Calculated properties

A Zn atom (bonded to 4 O; to 5 O without the defect; 2.53 Å from the defect) at an O vacancy (charge +2; the missing O was bonded to 2 In, 1 Ga and 1 Zn; nearest metals Ga at 2.1 Å, In at 2.3 Å, Zn at 2.5 Å, In at 2.7 Å and Ga at 3.6 Å) in amorphous oxide with a metal composition of In:Ga:Zn = 1:3:2 was studied in r2SCAN (remark: such values missed their lab check; a learned potential made the glass; includes a lasting rearrangement of the glass), where its ⁶⁷Zn quadrupolar coupling constant C_Q equals 30.7 MHz and its electric-field-gradient (EFG) asymmetry η equals 0.02. bcc Mo Σ3 (112)[1-10] symmetric tilt grain boundary containing Cl solute (areal solute density 1/0.73 nm⁻²) was studied in PBEsol (remark: only its sign in r2SCAN was checked against measurements), where its Rice-Wang ΔW_sep per solute, no solute migration to a better surface site after cleavage (< 0 embrittling) equals -4.36 eV.